Formula, Space group, Method, Remark, Result
tin tantalum oxide SnTa₂O₆, "C2/m, monoclinic", DFT (r2SCAN), has imaginary modes, frequency of the most unstable phonon mode -160 cm-1; maximum phonon frequency 858 cm-1; highest zone-centre LO frequency 841 cm-1
InRhO3, Pnma, DFT (r2SCAN), has imaginary modes, frequency of the most unstable phonon mode -79 cm-1; maximum phonon frequency 691 cm-1; highest zone-centre LO frequency 691 cm-1
indium tantalum oxide InTaO₄, "Cmmm, orthorhombic", DFT (r2SCAN), has imaginary modes, frequency of the most unstable phonon mode -12 cm-1; maximum phonon frequency 827 cm-1; highest zone-centre LO frequency 813 cm-1
sodium zinc vanadium oxide Na₂ZnV₂O₇, "P-42₁m, tetragonal", DFT (r2SCAN), has imaginary modes, frequency of the most unstable phonon mode -54 cm-1; maximum phonon frequency 995 cm-1; highest zone-centre LO frequency 995 cm-1
manganese palladium arsenide MnPd₂As, "Fm-3m, cubic", DFT (r2SCAN), has imaginary modes, frequency of the most unstable phonon mode -28 cm-1; maximum phonon frequency 194 cm-1
Ge₂Sb₂Te₅, "Cm, monoclinic", r²SCAN+rVV10, has imaginary modes, frequency of the most unstable phonon mode -61 cm-1
Cs2RbInF6, Fm-3m, DFT (r2SCAN), has imaginary modes, frequency of the most unstable phonon mode -52 cm-1; maximum phonon frequency 507 cm-1
thorium platinum germanide ThPt₂Ge₂, "P4/nmm, tetragonal", DFT (r2SCAN), has imaginary modes, frequency of the most unstable phonon mode -50 cm-1; maximum phonon frequency 247 cm-1
barium calcium nickel fluoride Ba₂CaNi₃F₁₂, "R-3m, rhombohedral", r²SCAN+U, has imaginary modes, frequency of the most unstable phonon mode -93 cm-1; maximum phonon frequency 566 cm-1
strontium zinc oxide SrZnO₂, "I-42d, tetragonal", DFT (r2SCAN), has imaginary modes, frequency of the most unstable phonon mode -88 cm-1; maximum phonon frequency 584 cm-1; highest zone-centre LO frequency 584 cm-1
barium titanium ruthenium oxide BaTiRuO₆, "P312, trigonal", DFT (r2SCAN), has imaginary modes, frequency of the most unstable phonon mode -123 cm-1; maximum phonon frequency 721 cm-1
BiAlSbO₆, "P-31c, trigonal", DFT (r2SCAN), has imaginary modes, frequency of the most unstable phonon mode -356 cm-1
bismuth scandium sulfide BiScS₂, "R-3m, rhombohedral", DFT (r2SCAN), has imaginary modes, frequency of the most unstable phonon mode -53 cm-1; maximum phonon frequency 376 cm-1
lanthanum yttrium iridium oxide LaYIrO₆, "P-31c, trigonal", DFT (r2SCAN), has imaginary modes, frequency of the most unstable phonon mode -32 cm-1; maximum phonon frequency 716 cm-1
sodium manganese zirconium fluoride NaMnZr₂F₁₁, "C2/m, monoclinic", r²SCAN+U, has imaginary modes, frequency of the most unstable phonon mode -57 cm-1; maximum phonon frequency 663 cm-1; highest zone-centre LO frequency 663 cm-1
AgBiCr2O8, P-3m1, DFT (r2SCAN), has imaginary modes, frequency of the most unstable phonon mode -56 cm-1; maximum phonon frequency 1049 cm-1; highest zone-centre LO frequency 1048 cm-1